Computed values

* TiO2 (Pnma), (010) surface, 5.5 Å film: HSE valence band maximum below the vacuum level 8.9 eV [measured: TiO2 (phase not stated): ionisation energy 7.3 eV]
* cubic sodium iodide (110) (Fm3̄m, no. 225), 4.5 Å film: GGA-PBE calculated VBM–CBM gap 3.5 eV [measured: bulk NaI (Fm-3m): band gap 5.9 eV]
* tetragonal KAg₂SbS₄ (I4̄2m, no. 121), cadmium at the silver position (CdAg), 1 in 8: GGA-PBE substitution energy E_sub -0.2 eV
* CsK2GaCl6 (Fm-3m): GGA-PBEsol (remark: doubtful: the cell and its end members may not have kept one structure) formation energy referenced to the Fm3̄m phases of Cs₃GaCl₆ and K₃GaCl₆ 65.83 meV/atom
* copper, (110) surface slab, about 8 Å thick, with Pd for the outermost Cu: GGA-PBEsol (remark: doubtful) average DOS within approximately ±0.2 eV of the Fermi level 0.468 states/eV per atom
* delafossite AgAlO2 (R-3m), (11-20) surface, 7.2 Å film: DFT-LDA valence band maximum below the vacuum level 5.5 eV
* triclinic BiSbSeTe₂ (P1, no. 1), neutral antimony-site vacancy (VSb) (next to 4 Se and 2 Te), 30-atom cell, from the pure elements: DFT-LDA defect formation energy 1.8 eV
* monoclinic ordered MgSe₀.₇₅Te₀.₂₅ (010) (Cm, no. 8), 8.6 Å film: GGA-PBEsol CBM depth below vacuum 3.5 eV
* tetragonal BaCu₂As₂ (I4/mmm, no. 139), aluminum at the copper position (AlCu), 1 in 10: GGA-PBE (remark: doubtful: it includes the strain energy of another functional's geometry) substitution energy E_sub -0.7 eV
* monoclinic ordered Al₀.₅In₀.₅B₂N₃ (Cm, no. 8): PBE+D3(BJ) average DOS within approximately ±0.4 eV of the Fermi level 0.128 states/eV per atom
* trigonal AlBN₂ (112̄0) (P3m1, no. 156), 4.3 Å film: SevenNet-0 (machine-learned potential) surface energy 1.3 J/m^2
* tetragonal ZrNi₄As₂ (001) (P4₂/mnm, no. 136), 5.6 Å film: r²SCAN (remark: doubtful: it includes the strain energy of another functional's geometry) surface energy 1.8 J/m^2
* hexagonal lanthanum chloride, selenium at the chlorine position (SeCl), 1 in 18: GGA-PBE a 7.656 angstrom, cell length c 4.371 angstrom, doped-site bond distance d_avg, averaged over the 11 nearest neighbours 3.355 angstrom, change in cell volume per atom 1.622 %
* WSnSe4 (P-6m2), Nb substituting for W, 1 in 4: DFT-LDA average DOS within approximately ±0.4 eV of the Fermi level 0.361 states/eV per atom
* monoclinic Ga₃Te₂S (C2/m, no. 12): r2SCAN+D3(BJ) harmonic mean of the directional hole effective masses 0.490 m_0
* CaH2O2 (P-3m1): PBE+D3(BJ) a 3.588 angstrom, cell length c 4.773 angstrom, density 2.312 g/cc, average distance from each atom to its closest neighbor 1.258 angstrom, mean interlayer spacing ⟨d⟩ 4.773 angstrom [measured: a = 3.589, c = 4.911 Å, density 2.23 g/cm³ (298 K)]
* trigonal TaNbC (P3m1, no. 156): GGA-PBEsol average volume per atom 14 Å³/atom
* orthorhombic Co₄Ni₃PtB₄ (Amm2, no. 38): GGA-PBEsol (remark: doubtful: the average over energy may be far from the value at the Fermi level itself, and can even change the other way) average DOS within approximately ±0.4 eV of the Fermi level 0.866 states/eV per atom, spin polarization around the Fermi energy -27.28 %
* orthorhombic CoNi₃Si₄ (Pmn2₁, no. 31): DFT-LDA average DOS within approximately ±0.4 eV of the Fermi level 0.289 states/eV per atom
* SnGe (P-6m2), (0001) surface, 14.4 Å film, hydrogen-capped: GGA-PBE average DOS within approximately ±0.2 eV of the Fermi level 0.026 states/eV per atom, excess energy per unit surface area vs. the bulk and free H₂ molecules 0.402 J/m^2
* monoclinic ordered Sn₀.₂₅Ge₀.₇₅Se (P2₁/m, no. 11), isolated sheet, 1 layer: HSE (remark: doubtful) CBM depth below vacuum 3.1 eV
* rhombohedral ordered Hg₀.₅Zn₀.₅Se₀.₅Te₀.₅ (R3m, no. 160): r²SCAN a 4.348 angstrom, cell length c 21.23 angstrom
* rhombohedral Al₂CTe (112̄0) (R3m, no. 160), 7.3 Å film: HSE valence band maximum below the vacuum level 5.1 eV
* cubic Li₃BaGaTe₄ (P4̄3m, no. 215), neutral tellurium-site vacancy (VTe), 36-atom cell, from the pure elements: PBE+D3 (remark: doubtful: it includes the strain energy of another functional's geometry) defect formation energy 0.6 eV
* hexagonal Zr₃Cu₄Si₂ (P6̄2m, no. 189): DFT-LDA (remark: doubtful: it includes the strain energy of another functional's geometry) formation energy from the elements -0.6 eV atom⁻¹
* orthorhombic disilicon dinitride oxide (110) (Cmc2₁, no. 36), 9.4 Å film: PBE0 CBM depth below vacuum 2.1 eV
* MoAlGe (P3212): r²SCAN a 4.819 angstrom, cell length c 6.675 angstrom, density 7.256 g/cc, average distance from each atom to its closest neighbor 2.618 angstrom, mean bond length at the Ge site for 10-fold coordination 2.718 angstrom
* orthorhombic RuC₂ (Pmmn, no. 59): SCAN average DOS within approximately ±0.4 eV of the Fermi level 0.547 states/eV per atom
* orthorhombic ordered Ta₀.₄Nb₀.₆N (Amm2, no. 38), carbon at the nitrogen position (CN) (site 1 of 3), 20% C: GGA-PBE a 2.879 angstrom, cell parameter along the b axis 14.88 angstrom, cell length c 5.157 angstrom, doped-site bond distance d_avg, averaged over the 6 nearest neighbours 2.240 angstrom, change in cell volume per atom 0.956 %
* CoAuSi2 (Pmn21), (100) surface, 10.5 Å film: GGA-PBE average distance from each atom to its closest neighbor 2.303 angstrom, height difference between the highest and lowest nuclei in the film 9.342 angstrom, separation of the closest pair of atoms 2.177 angstrom
* rhombohedral InGaO₃ (0001) (R3̄, no. 148), 18.8 Å film: GGA-PBEsol CBM depth below vacuum 4.5 eV
* orthorhombic ordered GaP₀.₅As₀.₅ (110) (Pmc2₁, no. 26), 6.9 Å film: PW91 CBM depth below vacuum 3.9 eV